Simulation summary

| Crystal | System | Functional | Remark | on-site force constant of N along the softest direction [eV/Å²] | on-site force constant of N along the intermediate principal axis [eV/Å²] | on-site force constant of N along the stiffest direction [eV/Å²] |
|---|---|---|---|---|---|---|
| ZB GaAs | interstitial nitrogen, q = -1 | r2SCAN meta-GGA | rough, as an atom is too loosely held to be harmonic | 0.9 | 18.9 | 31.6 |
| cubic BAs | nitrogen dopant on an arsenic site, off-site N, q = -1, total spin moment 1 μB | HSE06 hybrid DFT | from a small supercell, whose images affect the defect strongly | 9.7 | 27.2 | 27.2 |